Calculated properties

freestanding (011)-oriented monoclinic Hf0.5Zr0.5O2 (P21/c) thin film with a thickness of 8 cation layers, Hf and Zr in alternate planes, with 3 HCl taken up on each face per 38 Å² cell by r2SCAN on r2SCAN+rVV10 geometries (remark: not checked against measurements) -> γ_surf (mean of both faces, relative to the crystal and free HCl at 0 K) -0.3 J/m², energy with respect to the bulk monoclinic (P21/c) phase and isolated HCl at 0 K -74.9 meV per cation, adsorption energy per HCl relative to the bare film (negative if favorable) -1.503 eV
substrate-free HfO2 film 8 cation layers thick, cut parallel to the (101) plane of the tetragonal P42/nmc crystal, indexed on a 3.6 × 3.6 × 5.2 Å cell, with 4 × (O replaced by 2 F) on each face per 45 Å² cell by one-shot HSE06 on r2SCAN+rVV10 orbitals and geometries (remark: not checked against measurements; it may have no barrier to the lower form; only metastable) -> γ_surf (mean of both faces, relative to the crystal and free HF and H2O at 0 K) -1.0 J/m², E_form referenced to monoclinic P21/c bulk and free molecular HF and H2O at 0 K -19.5 meV per cation, ionisation energy minus that of the adsorbate-free film (taken from the bulk valence band edge, mean of both sides) 2.34 eV
a free-standing (100) film of 12 cation layers cut from α-PbO2-type (Pbcn) GeO2, indexed on a 4.3 × 5.3 × 4.8 Å cell, bare by one-shot HSE06 on r2SCAN+rVV10 orbitals and geometries (remark: not checked against measurements) -> γ_surf (mean of both faces) 1.6 J/m², total energy referenced to the bulk rutile structure (space group P42/mnm) 332.0 meV per cation, bulk energy of the corresponding polymorph with respect to rutile (P42/mnm) 115 meV per cation